Q: What does PBEsol + defect scattering theory give for off-center O on Si's site in Ti5Si3 (space group P63/mcm) (remark: not checked against measurements; only the initial slope, as a whole at.% may add far less)?
A: The isotropic average of the dilute-limit defect resistivity per at.% is 47.8 μΩ cm per at.%.

Task: estimate the harmonic transition-state theory on rev-vdW-DF2 result for Si2H6* dissociation into SiH3SiH2* and H* on the Si-terminated (112) surface of tetragonal MoSi2 with 7.3 preadsorbed O atoms per nm² (surface cell area 1.24 nm²) (remark: this method missed its lab check on clean surfaces' barriers; the surface itself rearranges; the layer rearranges into a lower form than its reference; the layer has a lower arrangement that the search missed; counts from the reactant's rearranged layer; may include a further rebuilding of the surface; a lower path may have been missed).
Answer: log10 of the forward rate constant in s⁻¹ at 200 °C 8.5, log10 of the forward rate constant in s⁻¹ at 300 °C 9.2, log10 of the forward rate constant in s⁻¹ at 400 °C 9.7 and log₁₀(k_−1/s⁻¹), reverse step, per site with θ = 1 for each reacting adsorbate, T = 300 °C 2.6

Q: What does PBE0-D3(BJ)//ωB97X-D3(BJ) give for the gas-phase dissociative ionization e⁻ + PH2(SiMe3) → PH2⁺ + SiMe3 + 2 e⁻ (remark: not checked against measurements)?
A: The thermodynamic threshold energy at 0 K is 13.13 eV.

Task: estimate the LAK on r2SCAN geometries result for an O atom (bonded to 1 Ga and 3 Zn; to 1 Ga and 2 Zn without the defect; 2.78 Å from the defect) at an O vacancy (charge +2; the missing O was bonded to 1 In and 3 Zn; nearest metals Zn at 2.1 Å, In at 2.2 Å, Zn at 2.7 Å, Zn at 2.8 Å and Ga at 3.3 Å) in amorphous InGaZnO4 of low density (5.53 g/cm³) (remark: such values missed their lab check; a learned potential made the glass).
Answer: ¹⁷O quadrupolar coupling constant C_Q 2.43 MHz

Q: What does HSE06 on r2SCAN+rVV10 geometries give for wurtzite-structure GaN with 50% of its cation sites occupied by Sc ((0001) layer biaxially strained by +3%, one Ga24Sc24N48 quasirandom cell, no configurational averaging) (remark: this method missed its lab check)?
A: The theoretical band gap (counting any defect levels) is 3.19 eV.

Task: estimate the PBEsol on HSE06 geometries result for a nearest-neighbor H(i)–O(i) pair in 4H-SiC (space group P63mc, No. 186) (4H polytype, charge 0, spin 1/2, about C1 symmetry, nucleus: Si with 4 C at 1.87 to 1.90 Å, 2.75 Å from the atom with the most spin) (remark: this charge is never the stable one; the isotropic part lacks core polarization).
Answer: ²⁹Si isotropic hyperfine coupling constant 0.61 MHz and axial component b of the ²⁹Si hyperfine tensor (A∥ = a + 2b) -2.22 MHz

Q: What does HSE06 give for tetragonal (P42/nmc) ZrO2 with Y on 6.25% of the cation sites, Ce on 3.12% of the cation sites and compensating vacancies on 1.56% of the O sites (stress-free, one quasi-random Zr29Y2CeO63 cell) (remark: not checked against measurements)?
A: The theoretical band gap (counting any defect levels) is 4.18 eV.

Task: estimate the r2SCAN ΔSCF on r2SCAN+rVV10 geometries result for a Ni atom (bonded to 4 C, and to 2 Ni and 2 Al of the surface) of intact adsorbed Ni(CO)4 on bare NiAl(110) (coverage 1.08 per nm²) (remark: not checked against measurements; partly dissociated, with a bond stretched by over 18%; at best metastable, as a reacted form is lower; less sure for a transition metal in a compound).
Answer: Ni 2p3/2 chemical shift from nickel bonded to 4 C in the free Ni(CO)4 molecule, vacuum-referenced by adding the adsorbate-free surface's work function -2.82 eV, initial-state Ni 2p3/2 binding energy shift (vs. Ni bound to 4 C in gaseous Ni(CO)4, work function of the adsorbate-free surface added) -0.29 eV and screening contribution to the Ni 2p3/2 binding energy shift with respect to Ni bound to 4 C in gaseous Ni(CO)4, with the work function of the adsorbate-free surface added -2.53 eV

Q: What does ωB97X-D3(BJ) give for gaseous AlHCl⁻ (singlet, anion of: chlorohydridoaluminium)?
A: The aluminum–hydrogen distance is 1.691 Å, the aluminum–chlorine distance is 2.294 Å and the Cl–Al–H angle is 95 °.

Task: estimate the B2GP-PLYP-D3(BJ)//ωB97X-D3(BJ) result for the gas-phase dissociative ionization e⁻ + BiF5 → BiF4⁺ + F + 2 e⁻ (remark: not checked against measurements).
Answer: thermodynamic threshold energy at 0 K 13.78 eV

Q: What does ωB97M-V//ωB97X-D3(BJ) give for the gas-phase addition MoO2Cl2 + NH3 → Mo(NH2O)(OH)Cl2 (remark: spin-contaminated)?
A: The Eckart tunnelling factor κ for the highest singlet-path TS at 100 °C is 2.2, the Eckart tunnelling factor κ for the highest singlet-path TS at 200 °C is 1.6, the Eckart tunnelling factor κ for the highest singlet-path TS at 300 °C is 1.4 and the Eckart tunnelling factor κ for the highest singlet-path TS at 400 °C is 1.2.

Task: estimate the HSE06 (partly with r2SCAN force constants) + T-matrix and Boltzmann transport result for the Al(Ge) defect in diamond-cubic Ge (q = -1, no scattering by free electrons or holes) (remark: the same calculation in r2SCAN missed its lab check on dopants that give free carriers).
Answer: threshold defect concentration (10% decrease in lattice thermal conductivity κ_lat, 300 K) 5.5e+19 cm^-3 and threshold defect concentration (50% decrease in lattice thermal conductivity κ_lat, 300 K) 8.6e+20 cm^-3